Computed values

Crystal  Symmetry  Case  Functional  Remark  Result
orthorhombic calcium copper oxide (CaCu2O3)  No. 59  Sr dopant on a Ca site (Sr_{Ca}), 1/8 substitution  GGA-PBEsol  -  energy of substitution 0.35 eV
Cs2AuBr7  I4/mmm  -  BLYP  doubtful: it includes the strain energy of another functional's geometry  ΔE_f -1.02 eV atom⁻¹